DFT results

Mo (Im-3m) / r²SCAN (remark: not checked against measurements) / bulk Sharvin conductance per unit area in the [12̄1] direction at room temperature: 1.19 ×10¹⁵ S/m²
one Cl atom replacing one O atom in a-InGaZnO₄ / HSE06 (remark: a learned potential made the glass; not checked against measurements) / σ(ΔE_rxn) over sites for filling V_O from ½Cl₂ (q = 0 → +1, EF = EC): 0.57 eV / σ(ΔE_rxn) over sites for filling V_O from ½Cl₂ (q = +2 → +1, EF = EC): 0.56 eV
the reaction H2* → 2 H* on Ir(111) precovered with 6.8 I per nm², 1.03 nm² cell / harmonic transition-state theory on r2SCAN+rVV10//rev-vdW-DF2 (remark: the same calculation in rev-vdW-DF2 missed its lab check on clean surfaces' barriers; an adsorbed state may be short-lived; getting through the layer probably has a higher barrier; no saddle was found on the path) / lg(k_fwd/s⁻¹) at 200 °C: 9.6 / lg(k_fwd/s⁻¹) at 300 °C: 9.8 / lg(k_fwd/s⁻¹) at 400 °C: 9.9
otherwise H-covered Si(001)-2×1 with rebonded SB steps, reaction NH3(g) → NH2* + H* (dissociative adsorption) at the two atoms of the upper terrace's last dimer (bare Si and bare Si), 4.73 nm² cell / transition-state theory on HSE06-D3(BJ)//r2SCAN+rVV10 with a ωB97M-V cluster correction (remark: r2SCAN+rVV10 missed its lab check on barriers) / log k (base 10, s⁻¹) referenced to the adsorbed state, T = 1000 °C: 9.9
oxygen-deficient layered hexagonal Zn₀.₆₇Mg₀.₃₃O (no buckling allowed) with Na at a cation fraction of 4.17% compensated by vacancies at 2.08% of the oxygen positions, stress-free, one quasi-random Zn30Mg16Na2O47 cell / r2SCAN+rVV10 / cell volume normalised by the number of cation sites: 22.42 Å³ / c/a lattice parameter ratio: 1.249
alpha-Si3N4 (P31c), Ir on Si's site, on the 6c site with 4 N neighbours at a mean 1.74 Å / HSE06 (remark: spin-orbit coupling matters here, and is left out; less sure for a partly filled d or f shell; the host's gap may be too narrow) / ε(0/+1) − Ev: 2.15 eV / donor ionization energy (0/+1): 3.98 eV / acceptor ionization energy (-1/0): 3.20 eV / Ec − ε(-1/0): 2.93 eV / ε(-4/-3) − Ev: 4.99 eV / Ec − ε(-4/-3): 1.14 eV
tetragonal WSi₂(112) slab with Si termination and a CN adsorbate layer, 1.24 nm² cell / r2SCAN+rVV10//rev-vdW-DF2 (remark: not checked against measurements; the surface itself rearranges) / integral formation energy per adsorbate at 4.8 nm⁻² coverage, vs. CH₄(g), NH₃(g) and H₂(g): 2.72 eV / integral formation energy per adsorbate at 9.6 nm⁻² coverage, vs. CH₄(g), NH₃(g) and H₂(g): 3.01 eV
Pt-doped stepped Rh(211) (one dopant atom on the Rh site 2.2 Å below the surface) / r2SCAN+rVV10 on rescaled rev-vdW-DF2 geometries (remark: the same calculation in rev-vdW-DF2 missed its lab check on pure metals; the slab may have a lower magnetic state) / substitution energy of Pt for Rh relative to bulk Pt and bulk Rh: -0.06 eV / ΔE_seg (this site minus the equivalent site at 4.5 Å depth): 0.02 eV